{"compound": "NbVS5", "space_group": "P21/m", "method": "DFT-HSE06", "calculated energy gap [eV]": 0.00}
{"compound": "Ba₃YInS₆", "space_group": "R3̄c, No. 167", "method": "DFT-HSE06", "calculated energy gap [eV]": 3.46}
{"compound": "La₄MgTi₃O₁₂", "space_group": "P1̄, No. 2", "method": "DFT-HSE06", "calculated energy gap [eV]": 1.50}
{"compound": "LiNpCl₆", "space_group": "C2/m, No. 12", "method": "DFT-HSE06", "calculated energy gap [eV]": 2.48}